First-principles data

| Crystal | System | Method | Remark | Electron affinity (EA) [eV] |
|---|---|---|---|---|
| BiSb3S6 | freestanding sheet | HSE06@PBE | doubtful | 4.90 |